First-principles data

| formula | case | theory | remark | shortest S_ads–Ti_surf bond distance [angstrom] |
|---|---|---|---|---|
| atomic S adsorbed on bare TiN(100) | coverage 0.86 per nm² | vdW-DF2 | a bond of the surface opens | 2.16 |